DFT results

Crystal, Case, Method, Remark, Result
"t-Hf₀.₅Zr₀.₅O₂ (101) slab in vacuum (P42/nmc, 5 cation layers)", "3.6 x 3.6 x 5.2 Å reference cell for hkl, interleaved Hf and Zr planes, top and bottom surfaces each with 3 H₂O adsorbed per 45 Å² cell", r²SCAN+rVV10, not checked against measurements, "bulk energy difference ΔE, parent phase minus monoclinic (P21/c) phase 94.9 meV per cation"
"t-HfO₂ (101) slab in vacuum (P42/nmc, 3 cation layers)", "indices referred to a 3.6 × 3.6 × 5.2 Å cell, in-plane lattice parameters optimized, as-cut areas used, clean surfaces", one-shot HSE06 on r²SCAN+rVV10 orbitals and geometries, not checked against measurements, "bulk energy difference ΔE, parent phase minus monoclinic (P21/c) phase 155.5 meV per cation"
"substrate-free ZrO₂ film with a thickness of 8 cation layers, cut parallel to the (011) plane of the polar Pca21 crystal", "c is the polar axis, O adatoms bound as peroxide, 3 per 38 Å² on each surface", LDA on r²SCAN+rVV10 geometries, not checked against measurements, "bulk energy difference ΔE, parent phase minus monoclinic (P21/c) phase 40.1 meV per cation; vacuum level difference between the polar faces (positive minus negative) -0.75 eV"